Calculated properties

Within r2SCAN molecular dynamics, a recoil event initiated on the silicon sublattice of Si (Fd-3m) (144-atom simulation box at 0 K, one trajectory at recoil energy 27.1 eV, 4 bonded Si neighbours, knock-on along [-0.04 -0.73 1] at 35° to the direction towards one of them, Si atom 3.8 Å forward along the recoil axis and 0.6 Å off it) is found to have a time to peak potential energy of 102.3 fs, a distance of the primary knock-on atom (PKA) from its initial position when the potential energy is highest of 4.85 angstrom and a minimum Si–Si distance reached in the cell of 1.69 angstrom. the Ni vacancy on Al/Ni-terminated D513 Ni2Al3(11-20) (ideal bulk-truncated surface) was studied in RPBE (remark: the same calculation in r2SCAN missed its lab check on pure metals' adatoms; a lower path may exist; this ideal face wouldn't be stable in equilibrium), where its E_m∥, migration barrier in the [001] direction equals 1.75 eV and its diffusion activation energy parallel to [001], including the defect formation energy, for the stoichiometric crystal at 300 °C equals 2.03 eV. Within r2SCAN+rVV10, the etch step (*O)Si(OH)3 + H2O(g) → *OH + Si(OH)4(g) (H2O breaking the last Si-O back bond, with a neighbouring group of the surface as the proton's relay; once the site has reacted with 2 H2O) on α-cristobalite SiO2(101) with 4.9 single silanols per nm² (1.63 nm² cell) is found to have a length of the new O-H bond in the product (shorter of two) of 0.96 Å and a length of the new O-H bond in the product (longer of two) of 0.98 Å. Within rev-vdW-DF2//r2SCAN+rVV10, MeSH adsorbed on hydroxylated monoclinic ZrO2(-111), with 4.5 bridging OH per nm² (coverage 0.75 per nm², reacted: split into CH3S (on Zr) and H (on O), 1 S-H bond opened) (remark: not checked against measurements; other products may be lower) is found to have an E_ads for reactive adsorption from the gas phase (negative if exothermic) of -0.90 eV. Within rev-vdW-DF2, CN adlayer on the Ni/Si-terminated NiSi(111) surface (cell cross-section 1.16 nm^2) (remark: not checked against measurements; the surface itself rearranges; at best metastable in rev-vdW-DF2) is found to have an E_f/adsorbate (mean) at 13.8 per nm², gas references CH4, NH3 and H2 of 3.26 eV. An O atom (bonded to 1 In and 2 Ga; 3.54 Å from the defect) at an O vacancy holding one H (charge +1; as H on metal; the missing O was bonded to 1 In and 2 Ga; nearest metals Ga at 2.0 Å, In at 2.0 Å, Ga at 2.4 Å, Ga at 3.5 Å and Zn at 3.5 Å) in amorphous In-Ga-Zn oxide (In:Ga:Zn = 2:3:1) was studied in r2SCAN meta-GGA (remark: such values missed their lab check; a learned potential made the glass), where its ¹⁷O C_Q equals 3.43 MHz and its electric-field-gradient (EFG) asymmetry η equals 0.50. B on Ga's site next to a vacancy of Ga in zinc-blende GaAs (F-43m) (charge -3, atom: Ga with 4 As at 2.42 to 2.49 Å, 3.9 Å from the defect) was studied in PBEsol ΔSCF on r2SCAN geometries (remark: such values missed their lab check, which had only other elements; one k-point can split like atoms by about 0.3 eV), where its Ga 2p core-level shift relative to the perfect crystal equals -0.78 eV. the gas-phase dissociation SiHMe2 → SiHMe + CH3 was studied in B2GP-PLYP-D3(BJ)//ωB97X-D3(BJ) (remark: not checked against measurements), where its BDE at 0 K equals 2.75 eV. Within ωB97M-V/SMD//B3LYP-D4, the splitting of the Si–N linkage of Si(NHSiH3)2F-NHSiH3 (a molecular model of silicon nitride) by a pair of HF molecules in aqueous media (1 M pre-complexed etchant, +3 explicit H2O, associative route) (remark: this method missed its lab check; the change with temperature is unreliable; ωB97M-V's Si-N barriers are far below those from measured etch rates) is found to have a largest free energy barrier at 80 °C measured from the reactants or any preceding minimum of 54.9 kJ/mol and a log10(k_Eyring/s⁻¹) per bond at 80 °C with 1 mol/L pre-associated etchant of 4.8. the gas-phase reaction SbH2(NHtBu) → SbH + tBuNH2 was studied in transition-state theory on ωB97M(2)//PBE0-D3(BJ) (remark: not checked against measurements; the products need a change of spin), where its common logarithm of the unimolecular rate coefficient in the high-pressure limit (s⁻¹), 200 °C equals -6.4, its common logarithm of the unimolecular rate coefficient in the high-pressure limit (s⁻¹), 300 °C equals -3.0 and its common logarithm of the unimolecular rate coefficient in the high-pressure limit (s⁻¹), 400 °C equals -0.6. the elementary step CHNH2* → CHNH* + H* on the Si-terminated (210) surface of TiSi (cell with b < c < a) was studied in RPBE//rev-vdW-DF2, where its activation energy from the adsorbed reactant equals 1.32 eV. [In(C5H5N)(H2O)5]3+ in water (octahedral, singlet, ligand bound by 1 ring N; ligand, in any protonation state: pyridine) was studied in B3LYP-D4/C-PCM with no outer waters, where its bond length r(O-H) at the H bearing the most positive charge equals 0.974 angstrom, its vibrational zero-point energy equals 564.6 kJ/mol and its CN(In) equals 6. Al_i diffusion in zinc-blende GaP (F-43m) (path: the lowest for long-range travel, charge +3) was studied in r2SCAN meta-GGA (remark: not checked against measurements), where its minimum eigenvalue of ΔP_ij = P_ij(saddle) − ⟨P_ij(ground state)⟩, averaged over orientations, P being the elastic dipole tensor (positive for expansion) equals -1.1 eV, its intermediate principal value of the saddle-point elastic dipole tensor relative to the orientation-averaged ground state (positive = expansive) equals 1.0 eV and its largest principal value of the saddle-point elastic dipole tensor relative to the orientationally averaged ground-state dipole tensor (positive for lattice expansion) equals 1.0 eV. a single Ru adatom on W(110) with Pd in a quarter of its top layer was studied in r2SCAN+rVV10 (remark: this method missed its lab check on metal adatoms; a lower site may have been missed; the added element's arrangement is assumed), where its E_ad, free-atom reference (negative for exothermic adsorption) equals -6.558 eV. Within ωB97M-V/C-PCM//B3LYP-D4 with no outer waters, the aqueous equilibrium [SiO(OH)3]⁻ + HF ⇌ [SiF(OH)4]⁻ (remark: not checked against measurements, and ωB97M-V/SMD's mean absolute error on binding constants is 8.1 log units) is found to have a log K at 25 °C of 11.2. Within r2SCAN+rVV10, a Pca2_1 HfO2 (010) slab in vacuum (4 cation layers) (bulk P along [001], 2 surface oxygen per face per 26 Å² cell replaced, each by 2 fluorine atoms) (remark: not checked against measurements; it may have no barrier to the lower form; only metastable) is found to have a mean cation–F bond length for 2-coordinate F on the lower-vacuum-level side of 2.12 angstrom, a mean Bader charge on F atoms coordinated by 2 cations on the lower-vacuum-level face of -0.74 e, a mean cation–O bond length for 4-coordinate O on the lower-vacuum-level side of 2.19 angstrom and a mean Bader charge on O atoms coordinated by 4 cations on the lower-vacuum-level face of -1.33 e.